DFT results

[PBE] Co5CuPt2 (#156), biaxially strained by +1.5% in the (0001) plane, cell otherwise fixed: calculated band gap = 0.00 eV